Computed values

Compound  Space group  Case  observed  Functional  Remark  Result
monoclinic ordered Zr2FePtSb1.5As0.5  C2  -  -  r²SCAN  -  atomic volume 19.7 Å³ per atom
Rh3Cu  I4/mmm  (100) surface, 9.3 Å film  -  GGA-PBEsol  -  work function 5.15 eV
tetragonal Sc4Zn  I4/mmm  (101) face, film thickness 9.6 Å  -  rev-vdW-DF2  -  calculated Eg 0.00 eV
Mg2SiO4  Cmc21  Co substituting for Mg (6-fold site), 12.5% Co  undoped Mg2SiO4 (forsterite, Pnma): band gap = 8.8 eV  HSE  -  calculated largest gap near EF 4.592 eV; calculated HOMO-LUMO energy gap ΔEHL 4.592 eV; net μ_spin per cell 3 μB; largest local spin magnetic moment μ_spin 2.640 μB
La3Cu  Pnma  -  -  HSE  doubtful: it includes the strain energy of another functional's geometry  enthalpy of formation -0.07 eV atom⁻¹
BeCu2SiTe4  I-42m  Zn substituting for Cu, 1 in 8  -  HSE  doubtful: it includes the strain energy of another functional's geometry  substitution energy 0.49 eV
orthorhombic ordered In0.5Ga0.25Al0.25P  Amm2  Si-on-P substitution (next to 2 Ga and 2 In), on 1 of 24 sublattice sites  -  LDA  doubtful: it includes the strain energy of another functional's geometry  substitution energy 1.68 eV
monoclinic MgZn2Se2Te  P2_1  neutral Te vacancy, periodic cell with 24 atoms  -  r²SCAN  -  calculated largest gap near EF 1.660 eV; calculated HOMO-LUMO energy gap ΔEHL 1.660 eV
CaZnGa3  I-4m2  -  -  GGA-PBEsol  -  electronic density of states near the Fermi level (within about 0.2 eV) 0.199 states/eV per atom; GH 39.09 GPa; Young's modulus E in the Hill approximation 97.31 GPa; single-crystal elastic constant C11 103.3 GPa; single-crystal elastic constant C12 38.64 GPa; single-crystal elastic constant C13 36.66 GPa
hexagonal Cr2MoVN4  P-6m2  (11-20) face, film thickness 4.1 Å  -  r²SCAN  doubtful: the run may have ended in a false, metastable or unconverged electronic or spin state  net spin moment 0.66 μB/atom
orthorhombic InAl2NP2  Imm2  (100) face, film thickness 9.4 Å  -  HSE  -  electron affinity 3.84 eV
scheelite-type barium molybdate(VI)  -  Ge-on-O substitution, on 1 of 16 sublattice sites  -  r²SCAN  -  substitution energy 7.09 eV